{"formula": "single gas-phase pair of neutral Al and Tl atoms", "case": "lowest state found, referenced to the free atoms", "xc": "scalar-relativistic ωB97M-V", "remark": "not checked against measurements", "interaction energy (0.25 Å apart) [eV]": 9877.7, "interaction energy (0.3 Å apart) [eV]": 6345.0, "interaction energy (0.35 Å apart) [eV]": 4282.5, "interaction energy (0.4 Å apart) [eV]": 2993.9, "interaction energy (0.45 Å apart) [eV]": 2138.0, "interaction energy (0.5 Å apart) [eV]": 1554.1}
{"formula": "HfO2 on GaAs(110)", "case": "Hf atom (bonded to 7 O at 2.06 to 2.27 Å; 5.2 Å into the amorphous HfO2 from the interface) in a stack", "xc": "r2SCAN ΔSCF on HSE06 geometries", "remark": "atoms' shifts narrowly missed their lab check; one small model of the interface; a final state kept from drawing electrons into an empty level; the frozen core made Hf's shifts 21% too large in test molecules", "core-level Hf 4f binding-energy shift (relative to the mean line inside the amorphous HfO2) [eV]": 0.18}